Simulation summary

When one impact of a neutral 50 eV Ar atom on reconstructed bare β-Si$_{3}$N$_{4}$(0001) (normal incidence, aimed at a point 0.1 Å from the middle of the widest gap between the top atoms, trajectory passing 0.24 Å from N 1.7 Å below the top and 1.54 Å from Si 1.9 Å below the top, slab at 0 K, depth measured down from the host's highest atom, negative above it) is calculated with r²SCAN molecular dynamics (remark: one trajectory, not a mean), the nearest-neighbor distance d$_{NN}$ of the projectile at 0.8 fs is 3.39 Å, the nearest-neighbor distance d$_{NN}$ of the projectile at 5 fs is 2.74 Å, the nearest-neighbor distance d$_{NN}$ of the projectile at 9.2 fs is 2.11 Å, the nearest-neighbor distance d$_{NN}$ of the projectile at 13.7 fs is 1.59 Å, the nearest-neighbor distance d$_{NN}$ of the projectile at 19.3 fs is 1.48 Å and the nearest-neighbor distance d$_{NN}$ of the projectile at 27.8 fs is 1.81 Å. We ran r²SCAN molecular dynamics on one impact of a neutral 5 eV F atom on Cl-terminated Si(100)-(2×1) (one Cl per dimer atom) (normal incidence, impact parameter 1.91 Å to Si (1.2 Å below the top) and 0.14 Å to another Si (2.5 Å below the top), slab at 0 K, depths below the host's highest atom, negative above it) (remark: one trajectory, not a mean) and found that its nearest-neighbor distance d$_{NN}$ of the projectile at 50.4 fs is 2.31 Å, its nearest-neighbor distance d$_{NN}$ of the projectile at 57.8 fs is 1.92 Å, its nearest-neighbor distance d$_{NN}$ of the projectile at 68.1 fs is 1.37 Å, its nearest-neighbor distance d$_{NN}$ of the projectile at 137.7 fs is 1.76 Å, its nearest-neighbor distance d$_{NN}$ of the projectile at 179.2 fs is 1.83 Å and its nearest-neighbor distance d$_{NN}$ of the projectile at 262.7 fs is 1.78 Å. When one impact of a neutral 25 eV Ar atom on single-silanol α-cristobalite SiO$_{2}$(101) (4.9 nm⁻²) dosed with 2.5 nm⁻² HF (normal incidence, aimed 0.1 Å from the highest Si atom, on a line passing 0.65 Å from an F 0.4 Å above the top and 0.10 Å from an Si 1.1 Å below the top, slab at 0 K, depths below the host's highest atom, negative above it) is calculated with r²SCAN molecular dynamics (remark: one trajectory, not a mean), the nearest-neighbor distance d$_{NN}$ of the projectile at 1.2 fs is 3.24 Å, the nearest-neighbor distance d$_{NN}$ of the projectile at 7.1 fs is 2.61 Å, the nearest-neighbor distance d$_{NN}$ of the projectile at 13 fs is 2.01 Å, the nearest-neighbor distance d$_{NN}$ of the projectile at 20.4 fs is 1.61 Å, the nearest-neighbor distance d$_{NN}$ of the projectile at 30.8 fs is 2.33 Å and the nearest-neighbor distance d$_{NN}$ of the projectile at 43.4 fs is 2.00 Å.